C54-titanium disilicide, under biaxial strain of -1% in the (010) plane by LDA → density of states within about 0.2 eV of the Fermi level 0.356 states/eV per atom, energy relative to the unstrained cell 4.360 meV/atom, mean in-plane stress, positive in tension -5.145 GPa
Y3Ga5O4 (C2, #5) by r2SCAN → mean distance from the Ga site to its 3 nearest neighbours 2.582 Å
B19 WIr (Pmma), +1.6% biaxial strain in the (001) plane, other dimensions held by r²SCAN+SOC → computed band gap 0.00 eV
CsRbCa2Sb2 (P4mm, #99) by r2SCAN → mean electronic relative permittivity 5.479, long-wavelength refractive index (mean over directions) 2.341, birefringence (extraordinary less ordinary index) -0.135
SrGeTe2 (R-3m) by LDA → volume 30.0 Å³/atom
LuInV2O8 (I-4m2) by r²SCAN+rVV10 → hole mass (harmonic mean over directions) 5.534 m_e
CaIr2SiPb (I4mm, #107) by r2SCAN → formation energy -0.57 eV/atom
RhRu (Pm-3m, #221) by HSE12 → density of states within about 0.2 eV of the Fermi level 0.501 states/eV per atom, spin polarisation near the Fermi level -72.86 %, largest spin moment on one atom 2.721 μB